Calculated properties

We ran hybrid DFT (HSE06) on a (001) slab of tetragonal Cu2Au [I4_1/amd] (11.5 Å thick film) (remark: doubtful: it includes the strain energy of another functional's geometry) and found that its γ_surf is 1.04 J/m².

We ran r2SCAN+rVV10 on cobalt at the platinum position (Co_{Pt}) in hexagonal Pt2Ir3La [P6/mmm] (sublattice concentration 1/12) and found that its average DOS within approximately ±0.4 eV of the Fermi level is 0.787 states/eV per atom, its spin polarisation of the electronic states near the Fermi level is -6.58 %, its total magnetization of the cell is 1.85 μB and its largest on-site spin moment is 1.906 μB.